optB88-vdW//rev-vdW-DF2 gives surface-bound SiH₂F on silicon-terminated Mo₅Si₃(110) (remark: the same calculation in rev-vdW-DF2 missed its lab check) an energy of formation from HF(g), SiH₄(g) and H₂(g) of -2.51 eV.

rev-vdW-DF2 predicts that surface-bound SiN on silicon-terminated CoSi₂(111) (remark: this method missed its lab check) has an energy of formation from NH₃(g), SiH₄(g) and H₂(g) of 0.13 eV.

rev-vdW-DF2 predicts that CCHCHC/Co(0001) (remark: this method missed its lab check) has a ΔEf [CH₄(g)/H₂(g) reference] of 4.59 eV.

r²SCAN+rVV10//rev-vdW-DF2 predicts that Hf(N(CH3)2)2(NH3)Cp adsorbed on Hf/N-terminated HfN(100) (remark: the same calculation in rev-vdW-DF2 missed its lab check; the program warned about an electronic state) has a formation energy taking Hf(s), CH₄(g), NH₃(g) and H₂(g) as the reference states of 5.35 eV.

HISS predicts that a-HfO₂/a-InGa₃Zn₂O₈ interface with a nearby oxygen vacancy (at a depth of 5.5 Å in amorphous HfO₂ from interface 2, 4-fold coordinated by Hf, EF = E_VBM of a-InGa₃Zn₂O₈, relative to molecular O₂) (remark: one site in one model; not checked against measurements) has a defect formation energy in charge state +1 of 2.16 eV and a defect formation energy in charge state 0 of 6.52 eV.

RPBE//rev-vdW-DF2 predicts that SiH₃SiH₂ adsorbed on Ir(111) already carrying 11.6 F adatoms per square nanometre (surface cell area 1.03 nm²) (remark: the same calculation in rev-vdW-DF2 missed its lab check on clean surfaces; a bond is so stretched that an adsorbate may be little more than its pieces) has a ΔEf [SiH₄(g)/H₂(g) reference] of -1.83 eV.

DD-PBE0 gives amorphous Ga₂O₃ with one O atom replaced by N (O site, d(Ga–O) = 1.83, 1.90, 1.93 Å in the defect-free cell, EF = E_CBM, chemical potentials from ½N₂ and ½O₂) (remark: a learned potential made the glass; not checked against measurements, and a related check on crystals missed; one site in one model) a formation energy in charge state +1 of 6.87 eV and a formation energy in charge state -1 of 2.70 eV.

r²SCAN+rVV10//rev-vdW-DF2 predicts that Co(CO)₃(ads) on CoAl(110) with Al/Co termination (remark: the same calculation in rev-vdW-DF2 missed its lab check; the slab's lower magnetic state isn't used) has a formation energy taking Co(s), CH₄(g), H₂O(g) and H₂(g) as the reference states of 4.25 eV.

optB88-vdW//rev-vdW-DF2 gives CH₂N* on Si-terminated HfSi(210) (cell axes b < c < a) (remark: the same calculation in rev-vdW-DF2 missed its lab check) an energy of formation from CH₄(g), NH₃(g) and H₂(g) of 0.47 eV.

DFT-r2SCAN gives a single F-for-O substitution in a low-density model of amorphous InGaZnO₄ at 5.24 g/cm³ (average over sites, Fermi energy at the conduction band bottom, with respect to ½F₂ and ½O₂) (remark: a learned potential made the glass; not checked against measurements; some of its traps are shallow in r2SCAN, and may ionise in a larger cell) a formation energy in charge state -1 of 0.41 eV.

DD-PBE0 predicts that a single F-for-O substitution in an amorphous oxide with cation composition In:Ga:Zn = 3:1:1 (average over sites, Fermi energy at the conduction band bottom, with respect to ½F₂ and ½O₂) (remark: a learned potential made the glass; not checked against measurements; the sites that gave a value needn't be typical; some sites trap no further electrons; some of its traps are shallow in r2SCAN, and may ionise in a larger cell) has a formation energy in charge state -1 of 0.33 eV.

DD-PBE0 gives a single N-for-O substitution in an amorphous oxide with cation composition In:Ga:Zn = 1:3:2 (replacing O that had bonds to Ga (1.79 Å), Zn (1.94 and 2.10 Å) and In (2.41 Å), n-type limit (EF at CBM), ½N₂ and ½O₂ reservoirs) (remark: a learned potential made the glass; not checked against measurements, and a related check on crystals missed; one site in one model; includes a lasting rearrangement of the glass) a formation energy in charge state +1 of 6.25 eV.

HSE06 (relaxed in HSE06) predicts that an interstitial O₂ in amorphous InGaZnO_x (In:Ga:Zn = 3:2:1) (site: beside a void, species at charge 0: triplet O₂, metal bonds: none for one O and In at 2.39 Å for the other, Fermi level: CBM, reference: O₂ gas) (remark: a learned potential made the glass; not checked against measurements, and a related check on crystals missed; without dispersion; one site in one model) has a formation energy in charge state 0 of 1.62 eV, a formation energy in charge state -1 of 0.67 eV and a formation energy in charge state -2 of -0.01 eV.

rev-vdW-DF2 predicts that MoO2(NH2) adsorbed on Mo/N-terminated β-Mo2N(001) (remark: this method missed its lab check) has a formation energy taking Mo(s), NH₃(g), H₂O(g) and H₂(g) as the reference states of -3.09 eV.

rev-vdW-DF2 predicts that CH₂C(CH₂)CO/Ru(0001) (remark: this method missed its lab check) has an energy of formation from CH₄(g), H₂O(g) and H₂(g) of 3.34 eV.

rev-vdW-DF2 gives MoHI₃/Mo(110) (remark: this method missed its lab check; some starts fell apart, so it may be short-lived) a formation energy (reference species: Mo(s), HI(g), H₂(g)) of -6.89 eV.

optB88-vdW//rev-vdW-DF2 predicts that CCHCHCHCC(ads) on Al₃Sc(111) with Al/Sc termination (remark: the same calculation in rev-vdW-DF2 missed its lab check) has a ΔEf [CH₄(g)/H₂(g) reference] of 7.66 eV.

HISS gives one added water molecule (whole or as two hydroxyls) in amorphous In-Zn oxide (In:Zn = 2:1) (at a site beside a void where it rests at charge 0 as two hydroxyls, with O bonded to Zn at 2.05 Å, In at 2.16 Å, In at 2.22 Å, and O bonded to Zn at 1.93 Å, In at 2.12 Å, Fermi level at the conduction band minimum, against water vapour) (remark: a learned potential made the glass; not checked against measurements, and a related check on crystals missed; without dispersion; one site in one model) a formation energy in charge state 0 of -1.25 eV.

r²SCAN+rVV10//rev-vdW-DF2 predicts that SiHCH₃(ads) on CoSi(100) with Co/Si termination (remark: the same calculation in rev-vdW-DF2 missed its lab check; some starts fell apart, so it may be short-lived; the slab's lower magnetic state isn't used) has an energy of formation from CH₄(g), SiH₄(g) and H₂(g) of -1.08 eV.

optB88-vdW//rev-vdW-DF2 predicts that TaCp(CO) adsorbed on N-terminated ε-TaN(10-11) (remark: the same calculation in rev-vdW-DF2 missed its lab check) has a formation energy taking Ta(s), CH₄(g), H₂O(g) and H₂(g) as the reference states of 3.50 eV.

rev-vdW-DF2 gives CHNH₂ on the Si/Ti-terminated C54 TiSi₂(131) surface (a < b < c setting) (remark: this method missed its lab check) an energy of formation from CH₄(g), NH₃(g) and H₂(g) of 0.37 eV.

rev-vdW-DF2 predicts that Ir(CH₃CH(CH₂)CH₃)F₅* on Al–Ir-terminated IrAl(110) (remark: this method missed its lab check; a bond is so stretched that an adsorbate may be little more than its pieces; some starts fell apart, so it may be short-lived) has a formation energy taking Ir(s), CH₄(g), HF(g) and H₂(g) as the reference states of 2.83 eV.

r²SCAN+rVV10//rev-vdW-DF2 predicts that TaCp adsorbed on Al-terminated Al3Ta(110) (remark: the same calculation in rev-vdW-DF2 missed its lab check) has a formation energy (reference species: Ta(s), CH₄(g), H₂(g)) of 5.60 eV.

rev-vdW-DF2 predicts that WO(CH₃)F₃/W(110) (remark: this method missed its lab check; some starts fell apart, so it may be short-lived) has an E_form (ref. W(s), CH₄(g), HF(g), H₂O(g), H₂(g)) of -3.70 eV.

HSE06 (relaxed in HSE06) gives an interstitial O₂ molecule in a-InGaO with In:Ga = 2:1 (adjacent to a void, where the charge 0 state is a triplet O₂ molecule with no metal bound to either O, Fermi energy at the conduction band edge, relative to gaseous O₂) (remark: a learned potential made the glass; not checked against measurements, and a related check on crystals missed; without dispersion; one site in one model; includes a lasting rearrangement of the glass) a formation energy in charge state -2 of 0.78 eV.

r²SCAN+rVV10//rev-vdW-DF2 gives atomic Rh adsorbed on Al/Rh-terminated RhAl(110) (remark: the same calculation in rev-vdW-DF2 missed its lab check) a ΔEf (reference: Rh(s)) of 1.07 eV.

rev-vdW-DF2 gives CH2C(C)OH adsorbed on Rh(211) (remark: this method missed its lab check) an energy of formation from CH₄(g), H₂O(g) and H₂(g) of 2.57 eV.

RPBE//rev-vdW-DF2 gives SiHCl₂/Cu(111) (remark: the same calculation in rev-vdW-DF2 missed its lab check) an energy of formation from HCl(g), SiH₄(g) and H₂(g) of -1.31 eV.

r²SCAN+rVV10//rev-vdW-DF2 predicts that CH₂C(C)C/Ni(111) (remark: the same calculation in rev-vdW-DF2 missed its lab check) has a ΔEf [CH₄(g)/H₂(g) reference] of 6.59 eV.

HSE06 (relaxed in HSE06) predicts that a substitutional chlorine impurity (Cl_O) in an amorphous oxide of Ga and Zn in the atomic ratio 2:1 (O site originally coordinated by two Ga (1.84, 1.88 Å) and one Zn (1.96 Å), Fermi level at the CBM, referenced to ½Cl₂ and ½O₂) (remark: a learned potential made the glass; not checked against measurements; one site in one model; includes a lasting rearrangement of the glass) has a formation energy in charge state -1 of 2.91 eV.

r²SCAN+rVV10//rev-vdW-DF2 predicts that SiHF on the Mo/Si-terminated (110) surface of tetragonal MoSi₂ (remark: the same calculation in rev-vdW-DF2 missed its lab check) has an energy of formation from HF(g), SiH₄(g) and H₂(g) of -2.22 eV.

optB88-vdW//rev-vdW-DF2 gives COH(ads) on Ti₅Si₃(0001) with Si/Ti termination (remark: the same calculation in rev-vdW-DF2 missed its lab check; the program warned about an electronic state) an energy of formation from CH₄(g), H₂O(g) and H₂(g) of 0.85 eV.